Formula; Symmetry; Method; Remark; Magnetization M [μ_B/atom]
ScCrVO7; P1; r2SCAN+U; -; 0.0
Ba2Rh9Cd2In6; R-3m; r2SCAN; -; 0.0
As2O3; P-42_1c; PBE; -; 0.0
Mg4Pd3Bi; P4/mmm; r2SCAN; -; 0.0
PbGe2O6; P-31m; PBEsol; -; 0.0
LuNiC2; Amm2; PBE; -; 0.0
MgCuP; F-43m; r2SCAN; -; 0.0
LaP3O9; C222_1; r2SCAN0; -; 0.0
ZrCu4Ag; F-43m; r2SCAN; -; 0.0
MoSi2; C222; PBE; -; 0.0
CaMn7O12; Im-3; PBE; -; 0.0
MnPt7; Fm-3m; r2SCAN; -; 0.0
RbAlGe3O8; P42/m; r2SCAN+rVV10; -; 0.0
NaSbTeSe; Pm; r2SCAN+rVV10; -; 0.0
K3AgCu2O6; P-1; r2SCAN+rVV10; -; 0.0
Sm2AcV3O12; I41/amd; r2SCAN; 4f moments left out; 0.0
K2NiF5; Cmc2_1; r2SCAN+U; the magnetic order is undecided; 0.1
LiBa2Pt3; R-3m; rev-vdW-DF2; -; 0.0
GeI2; P41212; r2SCAN; -; 0.0
Ca3Mn2B10; P2/m; r2SCAN; -; 0.0
MnNiIr; Imm2; PBE; -; 0.0
CsGa3; I-4m2; PBE; -; 0.0
NaMg2AlS4; Cm; r2SCAN+rVV10; -; 0.0
K3Mg2Ti2F13; I4/mmm; r2SCAN+U; -; 0.0
Rb3TlY2O6; C2/m; r2SCAN; -; 0.0
MoRhP; Pnma; r2SCAN; -; 0.0
BaCaMgAs2; Cmc2_1; r2SCAN+rVV10; -; 0.0
wurtzite AlN; P63mc; HSEsol; -; 0.0
TlHgF3; R3m; r2SCAN; -; 0.0
CsNbCl3; P-6m2; r2SCAN+rVV10; -; 0.0
Mg2Ni3O8; P2/m; r2SCAN+U; -; 0.0
Cs4CrReP4; C2/m; r2SCAN+rVV10; the magnetic order is undecided; 0.2